We ran r²SCAN on HSE06 geometries on C_{B}–N_{B} in h-boron nitride (at the measured lattice, charge 0, spin 1/2, about C1 symmetry, nucleus: B with 3 N at 1.43 to 1.44 Å, 2.42 Å from the atom with the most spin, the lower in isotropic coupling's size of 2 such) and found that its boron-11 quadrupole coupling constant (QCC) is 3.63 MHz and its site spin magnetisation (Voronoi-cell integration) is 0.013 electrons.
When B on Al's site next to a vacancy of Al in wurtzite AlN [P63mc] (charge -1, spin 1, about C1 symmetry, nucleus: B with 4 N at 1.59 to 1.66 Å, part of the defect, 1.59 Å from the atom with the most spin) is calculated with DFT-HSE06, the boron-11 quadrupole coupling constant (QCC) is -0.34 MHz, the quadrupole asymmetry parameter is 0.53, the site spin magnetisation (Voronoi-cell integration) is -0.012 electrons, the l = 0 projected spin population in the atom's PAW sphere is -0.005 electrons and the spin-up minus spin-down p occupation in the atom's PAW sphere is -0.015 electrons.